First-principles data

AMSET without the carriers' screening of phonons (r²SCAN's bands fitted to HSE06's, with spin-orbit coupling) gives S4SiZn2 in I-42m, no. 121 a μ_h (AMSET, 600 K) of 4 cm2/V·s, a peak thermoelectric power factor (PF) for holes calculated with AMSET at 600 K of 6.2 μW/(cm K²), an AMSET thermopower at 600 K for 10¹⁹ cm⁻³ hole doping of 483 uV/K, a peak p-type ZT at 600 K with an assumed lattice thermal conductivity of 0.29, a second-best-axis μ_p at 600 K computed with AMSET of 3 cm2/V·s and a 1/τ_POP (holes, pure crystal, 600 K) of 303.1 per ps.
a photodiode's simulation (drift-diffusion, with HSE06's gap and AMSET on r²SCAN's bands) predicts that 2H beta-GaSe has a photodetector bandwidth of 30.79 GHz, a bandwidth × quantum efficiency of 17.10 GHz and a saturation current density J_sat of 6378.6 A/cm².
anisotropic Eliashberg theory in r²SCAN gives Sc4Se3S in R-3m (spin-orbit: if heavy) a r2SCAN superconducting critical temperature from the anisotropic Eliashberg equations with any spin–orbit coupling (SOC) correction applied of 3.4 K.
AMSET without the carriers' screening of phonons (r²SCAN's bands fitted to HSE06's, with spin-orbit coupling) gives AgAlSe4Zn2 in I-42m, no. 121 an AMSET electron drift mobility at T = 600 K of 137 cm2/V·s, a (S²σ)_max (n-type, T = 600 K, AMSET) of 4.5 μW/(cm K²), an AMSET-predicted Seebeck coefficient α at 600 K for 10¹⁹ cm⁻³ electron doping of -166 uV/K, a maximum figure of merit zT under electron doping at 600 K using an assumed lattice thermal conductivity of 0.22, an AMSET-calculated n-type mobility at 600 K along the axis with the second-highest mobility of 131 cm2/V·s and a Fröhlich scattering rate for electrons in the pristine material at 600 K of 73.4 per ps.
r²SCAN predicts that Cd4O3S in I-42m, no. 121 has a mass density of 6.07 g/cm3, an energy relative to the most stable decomposition products of 96 meV per atom and a crystal binding energy relative to isolated atoms of 3.00 eV per atom.
r²SCAN predicts that CuGePSe in R3m, no. 160 has an average volume per atom of 20 Å³ per atom.
r²SCAN predicts that S4Sc6Zn in Cmcm, no. 63 has a phonon-limited resistivity at 300 K along the most conductive direction (r2SCAN, with any spin-orbit correction) of 64.64 μΩ cm.
anisotropic Eliashberg theory in r²SCAN gives rock-salt VC in Fm-3m a T_c (anisotropic Eliashberg, r2SCAN) of 19.7 K. Experiment gives it a superconducting temperature of 3.2 K (NaCl type, after C+ ion implantation).
the Boltzmann equation for a metal (r²SCAN, scaled by Ziman's formula, with PBEsol's spin-orbit correction) gives HfNb2P in Cmcm, no. 63 a Ziman resistivity ρ_e-ph at T = 77 K (r²SCAN plus SOC correction, if any) of 2.87 μΩ cm.
r²SCAN+rVV10 predicts that B2C6Ca in P6/mmm, no. 191 (temperature: 300) has a four-phonon contribution to the total scattering rate of heat-carrying phonons at 300 K (BTE, r2SCAN) of 5.0 % and a phonon mean free path at 50% cumulative lattice thermal conductivity at 300 K (BTE, r2SCAN) of 49.8 nm.
r²SCAN gives the Au2Ga2Sr (112) surface in P4/nmm, no. 129 a work function of 3.6 eV.
r²SCAN+rVV10 gives the As3CuSn2 (11-1) surface in Cc, no. 9 a surface energy of 0.7 J/m².